{"compound": "AlF/Mo(111)", "system": "slab area 1.2 × 10⁻¹⁴ cm² per cell", "method": "rev-vdW-DF2", "remark": "at best metastable in rev-vdW-DF2", "work function at a coverage of 12.5 per nm² [eV]": 5.12, "q_Bader per adsorbate (average, 12.5 nm⁻²) [e]": 0.40}
{"compound": "initially bare NiSi(010), in the setting Pnma, whose b is the shortest axis, after adsorbing 3.5 H per nm²", "system": "1.13 nm² cell", "method": "r2SCAN+rVV10", "remark": "the starting surface has a lower form", "work function (WF) [eV]": 4.90, "Δφ vs. the unmodified surface [eV]": 0.12}
{"compound": "(CH3)3CN* on Si-terminated tetragonal MoSi2(112)", "system": "slab area 1.24 × 10⁻¹⁴ cm² per cell", "method": "rev-vdW-DF2", "work function at a coverage of 0.8 per nm² [eV]": 4.06, "q_Bader per adsorbate (average, 0.8 nm⁻²) [e]": -1.42, "work function at a coverage of 1.6 per nm² [eV]": 3.66, "q_Bader per adsorbate (average, 1.6 nm⁻²) [e]": -1.44, "work function at a coverage of 2.4 per nm² [eV]": 3.38, "q_Bader per adsorbate (average, 2.4 nm⁻²) [e]": -1.46}
{"compound": "H/Ni(100) with 4.2 H atoms nm⁻² adsorbed on the originally clean surface", "system": "periodic surface cell, 0.96 nm² in area", "method": "RPBE//r2SCAN+rVV10", "remark": "a rebuilt layer, which a real surface needn't reach; its electronic state is in doubt; r2SCAN+rVV10 missed its lab check on level shifts", "work function (WF) [eV]": 4.77, "Δφ vs. the unmodified surface [eV]": 0.00}